Simulation summary

[DFT-HSE06] Na2HgF4 in C2/m, No. 12, (010) face, 6.8 Å slab: computed Eg = 4.3 eV
[DFT-PBEsol] Zr2GaC in R3m, No. 160, Li on the Ga site (Li_Ga), on 1 of 7 sublattice sites: ΔE_sub = 1.8 eV
[DFT-r2SCAN] LiSnAs in R-3m, No. 166: cell parameter a = 4.214 Å, lattice parameter c = 26.02 Å
[DFT-r2SCAN] Ta12OsRu3 in I4/mmm, No. 139: reflectance R at λ = 589 nm = 54.44 %, index of refraction at 589 nm = 3.439, k at 589 nm = 3.238, index of refraction at 193 nm = 1.768, k at 193 nm = 3.066
[evGW0@PBEsol] InGaAl8P8Sb2 in C2, No. 5: computed Eg = 0.9 eV
[AM05] L12 Ni3Fe, Cd on the Ni site (Cd_Ni), on 1 of 24 sublattice sites (remark: doubtful): net spin magnetic moment per cell = 36.36 μ_B
[DFT (LDA)] MgPt2In in I4/mmm, No. 139, (100) face, 10.4 Å slab: average DOS within approximately ±0.2 eV of the Fermi level = 0.411 states/eV per atom
[PBEsol+D3(BJ)] LuAlH4F2 in I4/mmm (remark: doubtful: the cell and its end members may not have kept one structure): energy relative to the composition-weighted average of LuAlF6 and LuAlH6 in their Fm-3m forms = 2.618 meV atom⁻¹
[DD-r²SCANH] TiSi2C3 in Cm, No. 8, neutral interstitial C (C_i), 48-atom supercell: computed maximum bandgap in the neighbourhood of the Fermi energy = 1.686 eV, computed highest occupied to lowest unoccupied eigenvalue gap = 1.686 eV
[DFT-HSE06] HfTi7N8 in Cmmm, No. 65, neutral missing Ti atom (v_Ti) (site 3 of 4), 32-atom simulation cell, with respect to the elemental phases (remark: doubtful: it includes the strain energy of another functional's geometry): formation energy = 2.8 eV
[mTASK] ZnHfN2 in P3m1, No. 156: computed maximum bandgap in the neighbourhood of the Fermi energy = 3.257 eV, computed highest occupied to lowest unoccupied eigenvalue gap = 3.257 eV
[r²SCAN+SOC] HfTiSi in P31m, No. 157, neutral missing Hf atom (v_Hf), 27-atom supercell: average DOS within approximately ±0.4 eV of the Fermi level = 0.715 states/eV per atom